Calculated properties

## LiNaFr2S2 [#115]
PET-MAD-S 1.6 (machine-learned potential) results
c44: 10.22 GPa
VRH Poisson's ratio: 0.251
longitudinal sound speed in the polycrystalline material: 1.987 km/s
polycrystalline transverse sound velocity: 1.146 km/s
Debye temperature ΘD from the average sound velocity: 122.0 K

## MgHgGe2P4 [I-4]
PET-OMAD-S (machine-learned potential) results
c44: 41.60 GPa
VRH Poisson's ratio: 0.304
longitudinal sound speed in the polycrystalline material: 4.915 km/s
polycrystalline transverse sound velocity: 2.607 km/s
Debye temperature ΘD from the average sound velocity: 309.8 K

## SnCd2S2Te [#156]
PET-MAD-S 1.6 (machine-learned potential) results
c44: 19.96 GPa
VRH Poisson's ratio: 0.346
longitudinal sound speed in the polycrystalline material: 3.628 km/s
polycrystalline transverse sound velocity: 1.760 km/s
Debye temperature ΘD from the average sound velocity: 204.0 K

## CoCdSe2 [#115]
rVV10 results
remark: not the ground state
c44: 9.08 GPa
maximum local spin moment: 2.310 Bohr magnetons
VRH Poisson's ratio: 0.321

## LuNaSe2 [#166]
PET-OMat-S (machine-learned potential) results
c44: 20.73 GPa
VRH Poisson's ratio: 0.236
longitudinal sound speed in the polycrystalline material: 3.526 km/s
polycrystalline transverse sound velocity: 2.072 km/s
Debye temperature ΘD from the average sound velocity: 233.7 K

## FrK2Ag3Sb2 [R-3m]
PET-MAD-S 1.6 (machine-learned potential) results
c44: 14.62 GPa
VRH Poisson's ratio: 0.280
longitudinal sound speed in the polycrystalline material: 2.524 km/s
polycrystalline transverse sound velocity: 1.394 km/s
Debye temperature ΘD from the average sound velocity: 143.1 K

## MnCa2S3 [#164]
MACE-MPA-0 (machine-learned potential) results
remark: not the ground state
c44: 37.86 GPa
VRH Poisson's ratio: 0.267
longitudinal sound speed in the polycrystalline material: 6.111 km/s
polycrystalline transverse sound velocity: 3.444 km/s
Debye temperature ΘD from the average sound velocity: 410.7 K

## D022-type AlNi3
EAM (force field) results
c44: 65.11 GPa
VRH Poisson's ratio: 0.331
longitudinal sound speed in the polycrystalline material: 4.943 km/s
polycrystalline transverse sound velocity: 2.486 km/s
Debye temperature ΘD from the average sound velocity: 361.4 K
lab value: AlNi3 (L1_2, Pm-3m): Poisson's ratio 0.3; AlNi3 (Pm-3m): Debye temperature 360 K (X-ray diffraction)

## AgCrZr2 [#123]
MACE-MPA-0 (machine-learned potential) results
remark: doubtful: it relaxed to a cell whose proportions differ from the given one's by over 8%
c44: 33.35 GPa
VRH Poisson's ratio: 0.336
longitudinal sound speed in the polycrystalline material: 4.239 km/s
polycrystalline transverse sound velocity: 2.106 km/s
Debye temperature ΘD from the average sound velocity: 264.5 K

## Sn3P2Se6 [#147]
PET-MAD-S 1.6 (machine-learned potential) results
c44: 18.37 GPa
VRH Poisson's ratio: 0.328
longitudinal sound speed in the polycrystalline material: 3.273 km/s
polycrystalline transverse sound velocity: 1.656 km/s
Debye temperature ΘD from the average sound velocity: 183.0 K

## Al3GaPSb3 [#160]
PET-OMAD-S (machine-learned potential) results
c44: 24.91 GPa
VRH Poisson's ratio: 0.282
Vickers hardness predicted by an empirical model: 4.199 GPa
longitudinal sound speed in the polycrystalline material: 4.646 km/s
polycrystalline transverse sound velocity: 2.562 km/s
Debye temperature ΘD from the average sound velocity: 284.0 K

## TlInF6 [#148]
PET-MAD-S 1.6 (machine-learned potential) results
c44: 30.67 GPa
VRH Poisson's ratio: 0.236
longitudinal sound speed in the polycrystalline material: 2.916 km/s
polycrystalline transverse sound velocity: 1.714 km/s
Debye temperature ΘD from the average sound velocity: 229.6 K